## clean NiSi(010) surface (indexed in Pnma with b as the shortest axis), C atom (in CH3; bonded to 3 H, and to Si of the surface; one of 2 alike) of reacted InMe3 (split into CH3In (on Ni and Si) and 2 × CH3 (on Si)), coverage = 0.89/nm2
PBEsol ΔSCF on r2SCAN+rVV10 geometries results
remark: not checked against measurements; the thin slab distorts; the surface is metastable, as it has a lower form; other products may be lower
core-level C 1s binding-energy shift (relative to C bonded to 3 H and In in gaseous InMe3, after adding the adsorbate-free surface's work function): -1.09 eV

## a-InGaZnO$_{4}$ functionalized with OH at 6.9 groups/nm², C atom (in C6H17N2OZr; bonded to 3 H and C; one of 2 alike) of the adsorbed product of the step O-Zr(NEtMe)3* + H2O → O-Zr(NEtMe)2(OH)* + HNEtMe (earlier: Zr(NEtMe)4 binds at O-H and loses NEtMe as HNEtMe), coverage = 0.86/nm2
HSE06 ΔSCF on r2SCAN+rVV10 geometries results
remark: not checked against measurements; one small patch, and a learned potential made the glass; the surface is metastable, as it has a lower form; the product may have lower forms
core-level C 1s binding-energy shift (relative to C bonded to 3 H and C in gaseous Zr(NEtMe)4): -0.41 eV

## bare (0001)-oriented β-Si$_{3}$N$_{4}$ surface, C atom (bonded to H and 2 C) of intact adsorbed aniline, coverage = 0.67/nm2
r2SCAN ΔSCF on r2SCAN+rVV10 geometries results
remark: not checked against measurements; the surface is metastable, as it has a lower form
core-level C 1s binding-energy shift (relative to C bonded to H and 2 C in gaseous aniline, 1.39 and 1.40 Å from its heavy neighbours): 0.70 eV
initial-state part of the C 1s shift (relative to C bonded to H and 2 C in gaseous aniline, 1.39 and 1.40 Å from its heavy neighbours): 1.97 eV
final-state (screening) part of the C 1s shift (relative to C bonded to H and 2 C in gaseous aniline, 1.39 and 1.40 Å from its heavy neighbours): -1.27 eV

## clean Si(100)-p(2×2) with buckled dimers, C atom (bonded to O and 2 C, and to Si of the surface) of intact adsorbed acetylacetone (enol), coverage = 0.85/nm2
HSE06 ΔSCF on r2SCAN+rVV10 geometries results
remark: not checked against measurements; at best metastable, as a reacted form is lower
core-level C 1s binding-energy shift (relative to C bonded to O and 2 C in gaseous Hacac, 1.31, 1.38 and 1.49 Å from its heavy neighbours): -2.33 eV

## a-SiO$_{2}$ functionalized with OH at 4.1 groups/nm², C atom (in C4H12NSi; bonded to 3 H and C; one of 2 alike) of the adsorbed product of the step O-H* + SiH2(NEt2)2 → O-SiH2(NEt2)* + HNEt2, coverage = 0.69/nm2
r2SCAN ΔSCF on r2SCAN+rVV10 geometries results
remark: not checked against measurements; one small patch, and a learned potential made the glass; the surface is metastable, as it has a lower form; the product may have lower forms
core-level C 1s binding-energy shift (relative to C bonded to 3 H and C in gaseous SiH2(NEt2)2): -0.03 eV
initial-state part of the C 1s shift (relative to C bonded to 3 H and C in gaseous SiH2(NEt2)2): 0.57 eV
final-state (screening) part of the C 1s shift (relative to C bonded to 3 H and C in gaseous SiH2(NEt2)2): -0.60 eV

## O-precovered Ru(0001) (0.25 ML, hcp sites, 2×2), C atom (bonded to 2 H and 2 C; 1.5 Å above the adsorbate-free surface's top heavy atom) of intact adsorbed butanal, coverage = 0.99/nm2
PBEsol ΔSCF on r2SCAN+rVV10 geometries results
remark: not checked against measurements
core-level C 1s binding-energy shift (relative to C bonded to 2 H and 2 C in gaseous butanal, 1.52 and 1.52 Å from its heavy neighbours, after adding the adsorbate-free surface's work function): -1.35 eV

## clean (110) surface of molybdenum, C atom (bonded to O and Ru, and to 2 Mo of the surface) of intact adsorbed RuCpEt(CO)2, coverage = 0.89/nm2
r2SCAN ΔSCF on r2SCAN+rVV10 geometries results
remark: not checked against measurements
core-level C 1s binding-energy shift (relative to C bonded to O and Ru in gaseous RuCpEt(CO)2, after adding the adsorbate-free surface's work function): -3.37 eV
initial-state part of the C 1s shift (relative to C bonded to O and Ru in gaseous RuCpEt(CO)2, after adding the adsorbate-free surface's work function): -0.02 eV
final-state (screening) part of the C 1s shift (relative to C bonded to O and Ru in gaseous RuCpEt(CO)2, after adding the adsorbate-free surface's work function): -3.35 eV

## adsorbate-free CoSi$_{2}$(111) cut to expose an intact Si-Co-Si sandwich layer, C atom (bonded to H and 2 C; one of 2 alike) of intact adsorbed pyrrole, coverage = 0.91/nm2
RPBE ΔSCF on r2SCAN+rVV10 geometries results
remark: not checked against measurements
core-level C 1s binding-energy shift (relative to C bonded to H and 2 C in gaseous pyrrole, after adding the adsorbate-free surface's work function): -0.34 eV

## clean (111) surface of iridium, C atom (bonded to H and 2 C, and to Ir of the surface) of intact adsorbed (1,3-cyclohexadiene)(methylcyclopentadienyl)iridium, coverage = 0.98/nm2
r2SCAN ΔSCF on r2SCAN+rVV10 geometries results
remark: not checked against measurements; partly dissociated, with a bond stretched by over 18%
core-level C 1s binding-energy shift (relative to C bonded to H, 2 C and Ir in gaseous Ir(MeCp)(chd), 1.42, 1.43 and 2.27 Å from its heavy neighbours, after adding the adsorbate-free surface's work function): -0.67 eV
initial-state part of the C 1s shift (relative to C bonded to H, 2 C and Ir in gaseous Ir(MeCp)(chd), 1.42, 1.43 and 2.27 Å from its heavy neighbours, after adding the adsorbate-free surface's work function): 1.62 eV
final-state (screening) part of the C 1s shift (relative to C bonded to H, 2 C and Ir in gaseous Ir(MeCp)(chd), 1.42, 1.43 and 2.27 Å from its heavy neighbours, after adding the adsorbate-free surface's work function): -2.29 eV

## bare (001) surface of C54-TiSi$_{2}$, C atom (in C2H5; bonded to 2 H and C, and to Si of the surface) of reacted GaEt3 (split into C4H10Ga (on Si and Ti) and C2H5 (on Si and Ti)), coverage = 0.64/nm2
PBEsol ΔSCF on r2SCAN+rVV10 geometries results
remark: not checked against measurements; the thin slab distorts; the surface is metastable, as it has a lower form; other products may be lower
core-level C 1s binding-energy shift (relative to C bonded to 2 H, C and Ga in gaseous GaEt3, after adding the adsorbate-free surface's work function): -1.44 eV

## clean TiN(100), C atom (in C3H5O2; bonded to 2 O and C) of reacted EtCOOH (split into C3H5O2 (on Ti) and H (on Ti)), coverage = 0.86/nm2
r2SCAN ΔSCF on r2SCAN+rVV10 geometries results
remark: not checked against measurements; other products may be lower
core-level C 1s binding-energy shift (relative to C bonded to 2 O and C in gaseous EtCOOH, after adding the adsorbate-free surface's work function): -4.66 eV
initial-state part of the C 1s shift (relative to C bonded to 2 O and C in gaseous EtCOOH, after adding the adsorbate-free surface's work function): -0.74 eV
final-state (screening) part of the C 1s shift (relative to C bonded to 2 O and C in gaseous EtCOOH, after adding the adsorbate-free surface's work function): -3.92 eV

## hydroxylated (-111) face of monoclinic-phase HfO$_{2}$ bearing 2.3 terminal and 2.3 bridging OH groups per square nanometer, C atom (bonded to 3 H and Al) of intact adsorbed AlMe3, coverage = 0.76/nm2
HSE06 ΔSCF on r2SCAN+rVV10 geometries results
remark: not checked against measurements
core-level C 1s binding-energy shift (relative to C bonded to 3 H and Al in gaseous AlMe3): -1.73 eV

## hydroxylated bixbyite In$_{2}$O$_{3}$(111) substrate with 3.4 × 10¹⁴ bridging OH groups/cm², C atom (in C6H6N; bonded to H and 2 C; one of 5 alike) of the adsorbed product of the step OH* + aniline → NHPh* + H2O, coverage = 0.56/nm2
PBEsol ΔSCF on r2SCAN+rVV10 geometries results
remark: not checked against measurements; the product may have lower forms
core-level C 1s binding-energy shift (relative to C bonded to H and 2 C in gaseous aniline, 1.39 and 1.40 Å from its heavy neighbours): -1.37 eV

## clean RuAl(110), C atom (in C4H11NSi; bonded to 3 H and C; C-C 1.51 Å) of reacted SiH3(NEt2) (split into C4H11NSi (on Al and Ru) and 2 × H (on Ru)), coverage = 1.00/nm2
PBEsol ΔSCF on r2SCAN+rVV10 geometries results
remark: not checked against measurements; other products may be lower
core-level C 1s binding-energy shift (relative to C bonded to 3 H and C in gaseous SiH3(NEt2), after adding the adsorbate-free surface's work function): -1.19 eV

## clean (111) surface of rhodium, C atom (bonded to 2 H and 2 C) of intact adsorbed EtCOOH, coverage = 1.01/nm2
r2SCAN ΔSCF on r2SCAN+rVV10 geometries results
remark: not checked against measurements; the hole is probably overscreened in this small cell; a charge-transfer final state, so the main line may lie higher
core-level C 1s binding-energy shift (relative to C bonded to 2 H and 2 C in gaseous EtCOOH, after adding the adsorbate-free surface's work function): -0.41 eV
final-state (screening) part of the C 1s shift (relative to C bonded to 2 H and 2 C in gaseous EtCOOH, after adding the adsorbate-free surface's work function): -1.56 eV

## bare α-Al2O3(0001), C atom (bonded to H, C and S; C-C 1.39 Å, C-S 1.70 Å) of intact adsorbed thiophene, coverage 0.73 per nm²
r2SCAN ΔSCF on r2SCAN+rVV10 geometries results
remark: not checked against measurements
core-level C 1s binding-energy shift (relative to C bonded to H, C and S in gaseous thiophene): 0.25 eV
initial-state part of the C 1s shift (relative to C bonded to H, C and S in gaseous thiophene): 1.33 eV
final-state (screening) part of the C 1s shift (relative to C bonded to H, C and S in gaseous thiophene): -1.08 eV